- otherwise H-covered Si(111), band of the antisymmetric Si-Cl stretch of Cl bonded to Si (one mode per cell) at the reacting site after the step SiH2Cl2(g) → SiHCl2* + H* (at two neighbouring top atoms (bare Si and bare Si)), 1.2 nm² cell: r2SCAN+rVV10 (remark: not checked against measurements; this method's intensities are noisy on Si and Ge, and weak ones by twofold or more; the product may have lower forms) IR intensity per cell with the field normal to the surface 0.0 km/mol
- β-Si3N4(0001) with 6.0 NH2 and 6.0 NH per nm², band of the antisymmetric N-H stretch of weakly hydrogen-bonded NH2 bonded to Si (2 modes per cell) at the reacting site after the step N-H* + Si(nPr)Cl3 → N-Si(nPr)Cl2* + HCl, 1.5 nm² cell: PBEsol (remark: not checked against measurements; the product may have lower forms) IR intensity per cell with the field normal to the surface 40 km/mol
- amorphous SiO<sub>2</sub> surface model (OH coverage = 4.1 nm⁻²), band of the symmetric N-C stretch of CH3 bonded to N (mixed with the rock of CH3 bonded to N; one mode per cell) at the reacting site after the step O-H* + SiMe3(NMe2) → O-SiMe2(NMe2)* + CH4, 1.5 nm² cell: r2SCAN+rVV10 (remark: not checked against measurements; one small patch, and a learned potential made the glass; noisy force constants; the product may have lower forms) IR intensity per cell with the field normal to the surface 0.7 km/mol